Task: estimate the rVV10 result for ScInS3 (Cmc21) (remark: doubtful).
Answer: mean electron mass 1.35 electron masses

Task: estimate the GGA-PBEsol result for In<sub>5</sub>Cl<sub>3</sub>I<sub>2</sub> (C2/m) (remark: doubtful: it relaxed to a cell whose proportions differ from the given one's by over 8%).
Answer: mean electron mass 0.23 electron masses

Q: What does GGA-PBEsol give for In3Al2P2As3 (Imm2)?
A: The mean electron mass is 0.06 electron masses.

Q: What does GGA-PBEsol give for C<sub>3</sub>Sn<sub>3</sub>Si<sub>2</sub> (Cm)?
A: The mean electron mass is 0.61 electron masses.

Task: estimate the r²SCAN+rVV10 result for HfSnPtSe<sub>6</sub> (R3).
Answer: mean electron mass 1.21 electron masses

Task: estimate the r²SCAN+D3(BJ) result for a nanosheet of Ga<sub>2</sub>Te<sub>5</sub> (Cmc2<sub>1</sub>) (1 layer).
Answer: mean electron mass 0.23 electron masses

Task: estimate the GGA-PBEsol result for Ac<sub>4</sub>Cd<sub>4</sub>AsP<sub>3</sub>O<sub>4</sub> (I4mm).
Answer: mean electron mass 0.27 electron masses

Q: What does r²SCAN give for NaAlPb2O6 (R3)?
A: The mean electron mass is 0.28 electron masses.

Task: estimate the vdW-DF3-opt1 result for BaSiSe<sub>3</sub> (C2/m).
Answer: mean electron mass 0.74 electron masses

Q: What does r²SCAN give for Cs<sub>2</sub>GeCl<sub>5</sub>I (I4mm)?
A: The mean electron mass is 0.54 electron masses.

Task: estimate the HSE12 result for HfTi3Pd4In2Sb2 (C2) (remark: doubtful).
Answer: mean electron mass 0.82 electron masses

Q: What does r²SCAN+rVV10 give for a nanosheet of tungstenite (WS<sub>2</sub>) (P6<sub>3</sub>/mmc) (3 layers)?
A: The mean electron mass is 0.58 electron masses.

Q: What does rev-vdW-DF2 give for SrBi<sub>2</sub>O<sub>4</sub> (R-3m)?
A: The mean electron mass is 3.36 electron masses.

Q: What does LDA+U give for a sheet of CuAsO2 (P-1) (2 layers)?
A: The mean electron mass is 0.98 electron masses.

Task: estimate the LDA result for Al6AsSb5 (C2).
Answer: mean electron mass 0.17 electron masses

Task: estimate the r²SCAN+SOC result for KSrSb (P6<sub>3</sub>/mmc).
Answer: mean electron mass 0.33 electron masses

Q: What does r²SCAN+D3(BJ)-ATM give for Ca3SeC3 (P-6m2)?
A: The mean electron mass is 1.19 electron masses.

Q: What does r²SCAN give for RbSc<sub>5</sub>Se<sub>8</sub> (C2/m) (remark: doubtful)?
A: The mean electron mass is 0.89 electron masses.

Task: estimate the vdW-DF-cx result for SiSTe (P2<sub>1</sub>/c).
Answer: mean electron mass 0.57 electron masses

Q: What does HSE give for VMnAl2 (F-43m)?
A: The mean electron mass is 0.55 electron masses.

Task: estimate the r²SCAN result for Ca<sub>5</sub>Mg<sub>3</sub>C<sub>16</sub> (Fmmm).
Answer: mean electron mass 0.49 electron masses

Task: estimate the PBEsol+D3 result for beta-NaS.
Answer: mean electron mass 0.51 electron masses

Task: estimate the r²SCAN result for Ca<sub>2</sub>Ti<sub>3</sub>PbO<sub>10</sub> (P-1).
Answer: mean electron mass 1.03 electron masses

Q: What does r²SCAN give for Bi<sub>8</sub>S<sub>9</sub>O<sub>3</sub> (P1)?
A: The mean electron mass is 0.50 electron masses.

Q: What does HSE give for BeCdGe<sub>2</sub>As<sub>4</sub> (I-4)?
A: The mean electron mass is 0.21 electron masses.

Task: estimate the optPBE-vdW result for Ga<sub>3</sub>Al<sub>2</sub>P<sub>3</sub>Sb<sub>2</sub> (Imm2).
Answer: mean electron mass 0.32 electron masses

Q: What does PBEsol+D3 give for Rb4SSe (R-3m)?
A: The mean electron mass is 0.30 electron masses.

Q: What does GGA-PBEsol give for Mg2SbPO6 (Cmcm)?
A: The mean electron mass is 0.84 electron masses.

Task: estimate the AM05 result for Cs<sub>5</sub>AuBr<sub>4</sub> (I4/mmm).
Answer: mean electron mass 0.46 electron masses

Q: What does r²SCAN give for Ba2CaMgCd2P2As2 (Cm) (remark: doubtful)?
A: The mean electron mass is 0.36 electron masses.

Q: What does r²SCAN give for Li<sub>5</sub>AgO<sub>4</sub> (C2/m)?
A: The mean electron mass is 1.00 electron masses.

Q: What does HSE give for BaMnF<sub>6</sub> (R-3m) (remark: doubtful)?
A: The mean electron mass is 1.97 electron masses.